Computed values

Task: estimate the r²SCAN result for Cu4HgSn (C2/m).
Answer: mean distance between the mercury site and the 12 closest atoms 2.839 Å